Simulation summary

| crystal | space group | case | theory | remark | result |
|---|---|---|---|---|---|
| hydroxylated α-cristobalite SiO2(101) with 4.9 single silanols per nm² | - | reaction O-SiH2I* + OH → O-SiH2(OH)* + I (ligand's substitution by a radical; following O-H* + SiH2I2 → O-SiH2I* + HI; the grafted Si is bonded to one O of the surface), surface cell area 1.63 nm² | HSE06-D3(BJ)//r2SCAN+rVV10 with a ωB97M-V cluster correction | not checked against measurements | overall reaction energy, from separated reactants to separated products -2.21 eV; energy of the adsorbed products relative to the separated reactants, before desorption -2.45 eV; desorption energy of the gaseous product 0.24 eV |
| heavily doped β-Ga2O3 (C2/m) in which Sn occupies 1.67% of the Ga positions (N_Sn = 6.3×10²⁰ cm⁻³) | - | neutral impurity under periodic boundary conditions, site surrounded by 6 O, site-symmetry group m (Cs), cell held at the undoped r2SCAN lattice, without spin-orbit coupling | TASK on r2SCAN geometries | not checked against measurements | εF − εc for rigid undoped-host bands at matched electron concentration 0.773 eV; electronic density of states at EF from the undoped band structure, rigidly filled with the same number of conduction electrons 1.4e+21 per eV per cm³ |
| H_i defect in amorphous In-Ga-Zn oxide, cation ratio In:Ga:Zn = 2:1:1 | - | - | r2SCAN | a learned potential made the glass; not checked against measurements; the RPA puts such levels lower in energy; some of its traps are shallow in r2SCAN, and may ionise in a larger cell | standard deviation among sites of the thermodynamic charge transition level (+1/-1) 0.28 eV; standard deviation over sites of the transition level ε(+1/-1), including any exothermic hop at each charge 0.27 eV |
| Si(100)-(2×1):Cl with one Cl per dimer Si atom | - | one impact of a neutral 25 eV Ar atom, incident along the normal, aimed at a point 0.1 Å from the highest Si atom, on a line that passes 0.75 Å from Cl 1.9 Å above the top and 0.10 Å from Si at the top, slab at 0 K | r2SCAN+rVV10 on r2SCAN geometries | not checked against measurements; a longer run might end differently; one trajectory, not a mean; too near zero to tell its sign | energy of the relaxed post-impact slab and all outgoing species at rest, relative to the initial slab plus the isolated projectile -0.02 eV |
| an adlayer of NH on Ir(211) | - | 1.09 nm² cell | rev-vdW-DF2 | at best metastable in rev-vdW-DF2 | work function for an areal density of 12.8 adsorbates per nm² 3.66 eV; mean net charge per adsorbate from Bader analysis, coverage 12.8 per nm² -0.54 e |
| the third intermediate in the aqueous cleavage of the Si-N bond of SiF3-NHSiH3 (a cluster model of silicon nitride) by water (helped by ethylenediamine) | - | 3 further explicit waters, etchant at 1 mol/L, associative path; at this point: adduct | B3LYP-D4/C-PCM | - | Si-N bond distance (bond to the leaving group) 1.957 Å; Si–O distance to the incoming group 1.626 Å; bond angle between the newly attached and departing groups 89 deg |
| the gas-phase dissociative ionization e⁻ + CH3CO → CH2=C=O⁺ + H + 2 e⁻ | - | parent molecule: acetyl radical | CCSD(T)//ωB97X-D3(BJ) | not checked against measurements | thermodynamic energy threshold E_thr at 0 K 11.36 eV |
| gas-phase insertion pathway from SiHCl3 + SiH2 to SiH2ClSiHCl2 | - | - | ωB97X-D3(BJ) | - | d(Si-Cl) for the reacting bond of reactant 1 2.03 Å; MBO(Si–Cl) for the reacting bond in the first reactant 1.22; Hirshfeld partial charge on the Si atom of the first reactant 0.35 e |
| w-AlN | - | B–N complex (B_Al–N_i), in the q = -1 charge state | r2SCAN | such values missed their lab check, which had only other elements | initial-state Al 2p core-level shift ΔEB with respect to the perfect crystal for the atom at 2.3 Å from the defect centre -0.45 eV; initial-state Al 2p core-level binding-energy shift relative to the perfect crystal, averaged over 2 atoms 2.7 Å from the defect center -0.59 eV; initial-state Al 2p core-level binding-energy shift relative to the perfect crystal, averaged over 2 atoms 3.1 Å from the defect center -0.69 eV; initial-state Al 2p core-level shift ΔEB with respect to the perfect crystal for the atom at 3.2 Å from the defect centre -0.72 eV; initial-state Al 2p core-level binding-energy shift relative to the perfect crystal, averaged over 2 atoms 3.6 Å from the defect center -0.45 eV |
| amorphous Al2O3 with 7.2×10¹⁴ OH/cm² | - | reaction benzaldehyde → benzaldehyde* (bound by its C and its O), 1.11 nm² slab cell, gas phase at 10 Pa | transition-state theory on optB88-vdW//r2SCAN+rVV10 | r2SCAN+rVV10 missed its lab check on sticking probabilities; one patch of a glass that a learned potential made; the product can fall back, so it assumes a further step that takes 1 s; the product is barely a minimum; the slab has a lower form; with estimated vibrations | log10 of the site-normalised net rate (s⁻¹) at 150 °C, parallel reactions not considered -15.2; log10 of the site-normalised net rate (s⁻¹) at 250 °C, parallel reactions not considered -14.7; log10 of the site-normalised net rate (s⁻¹) at 350 °C, parallel reactions not considered -14.8; log10 of the site-normalised net rate (s⁻¹) at 450 °C, parallel reactions not considered -14.9 |
| amorphous InGaZnO4 of low density (5.24 g/cm³) | - | O atom (bonded to 2 Ga and 1 Zn; 2.97 Å from the defect) at an O vacancy (charge +2; the missing O was bonded to 2 Ga and 1 Zn; nearest metals Zn at 2.8 Å, Ga at 3.0 Å, Ga at 3.1 Å, Ga at 3.1 Å and Zn at 3.1 Å) | LAK on r2SCAN geometries | such values missed their lab check; a learned potential made the glass; includes a lasting rearrangement of the glass | ¹⁷O quadrupole coupling constant (C_Q) 4.17 MHz |
| the reaction HI* → H* + I* on Si-terminated tetragonal MoSi2(112) | - | - | r2SCAN+rVV10//rev-vdW-DF2 | not checked against measurements | reaction energy with each species adsorbed separately -1.99 eV |
| wurtzite ZnO | - | Li–H complex (Li_Zn–H_i), in the q = 0 charge state | r2SCAN | such values missed their lab check | initial-state ΔEB(O 1s) w.r.t. perfect crystal (avg. of 3 atoms at r = 2.0 Å from defect center, lower-valued of 2 site types at this r) -0.59 eV; initial-state ΔEB(O 1s) w.r.t. perfect crystal (one atom at r = 2.0 Å from defect center, higher-valued of 2 site types at this r) 1.27 eV; initial-state O 1s core-level shift ΔEB with respect to the perfect crystal for the atom at 3.3 Å from the defect centre 0.03 eV |
| B in place of one Ru atom in the top plane of the Ru(0001) surface | - | - | BEEF-vdW on rescaled rev-vdW-DF2 geometries | the same calculation in rev-vdW-DF2 missed its lab check on pure metals | substitution energy of B for Ru (B referenced to gas-phase BH3 minus 3/2 H2, Ru to solid Ru) -0.25 eV; segregation energy relative to the equivalent site 4.2 Å below the surface (negative if this site is favored) -1.38 eV |
| Al(CH3)2* on Al/Ni-terminated NiAl(110) precovered with 8.5 CO/nm² | - | 0.94 nm² surface supercell | optB88-vdW//rev-vdW-DF2 | the same calculation in rev-vdW-DF2 missed its lab check on clean surfaces; it binds differently on the clean surface | change in E_ads with respect to the pristine surface (positive = less strongly bound) 0.12 eV |
| gas-phase dissociative ionization e⁻ + Zr(OEt)2 → Zr(OEt)⁺ + OEt + 2 e⁻ | - | - | PBE0-D3(BJ)//ωB97X-D3(BJ) | not checked against measurements; a ground state's spin is unsure; a structure keeps a stray imaginary mode | thermodynamic energy threshold E_thr at 0 K 10.55 eV |
| Mg-substituted wurtzite ZnO (4.17% cation-site substitution) | - | zero stress, one Zn46Mg2O48 SQS supercell, coherent switching path through the planar layered-hexagonal structure | HSE06 on r2SCAN+rVV10 geometries | - | computed Eg (at the transition state) 2.79 eV |
| Ru2Si | Pnma | randomly placed Ru atoms on Si sites, 6.2 per 100 lattice sites, or 19% of the Si sites, atoms at rest, averaged over directions | LDA + Kubo-Greenwood on PBEsol geometries | not checked against measurements | residual electrical resistivity 136 uOhm cm; concentration-normalised residual resistivity of the defects 22 μΩ cm per % of sites |
| rhombohedral InSe | - | F-for-Se substitution, at the 3a Wyckoff position with 3 In nearest neighbours, average distance 2.65 Å | r2SCAN+rVV10 | - | net atomic charge of F from Bader analysis, defect charge state +1 -0.81 e; net atomic charge of F from Bader analysis, defect charge state -1 -0.82 e |
| reaction Mo(N(CH3)2)* + H* → Mo* + HN(CH3)2* on Mo(321) | - | - | harmonic transition-state theory on RPBE//rev-vdW-DF2 | the saddle is only one stage's, and another may be higher; the barrier may be too low, as DFT didn't follow the whole path; DFT didn't follow the whole path | log10 of the forward rate constant in s⁻¹ at 200 °C, per site at unit coverages -4.9; log10 of the forward rate constant in s⁻¹ at 300 °C, per site at unit coverages -1.7; log10 of the forward rate constant in s⁻¹ at 400 °C, per site at unit coverages 0.5; log10 of the reverse rate constant in s⁻¹ at 300 °C, per site at unit coverages 5.5 |
| aqueous cleavage of the Si-O bond of SiF2-O in the ring SiF2O(SiH2O)3 (a cluster model of SiO2) by acid hydrolysis with H3O⁺ | - | 3 additional explicit water molecules, 1 M etchant, associative mechanism | r2SCAN-D4/SMD//B3LYP-D4 | this method missed its lab check; in ωB97M-V/SMD it lies below a neighboring minimum, so is no barrier from that side; probably too high, as the hydronium must stay beside the bond | free energy of the Si–O bond-breaking transition state TS4 relative to the isolated reactants at 25 °C 73.0 kJ/mol |
| electron-induced loss of a singly charged fluorine cation from gas-phase SiH3F leaving neutral SiH3 and 2 free electrons | - | - | r2SCAN-D4//ωB97X-D3(BJ) | not checked against measurements | thermodynamic energy threshold E_thr at 0 K 23.77 eV |
| reaction Ir(acac)(CO)2* → Ir(CO)2* + acac* on Al/Ir-terminated IrAl(110) | - | acac: acetylacetonate | rev-vdW-DF2 | this method puts whole depositions too far uphill | reaction energy with each species adsorbed separately -0.51 eV |
| sinoite (Si2ON2) | - | Cu interstitial | DD-RSH-CAM | this charge state isn't settled | nearest-neighbour Cu–O distance, charge state -2 2.17 Å; nearest-neighbour Cu–Si distance, charge state -3 2.32 Å |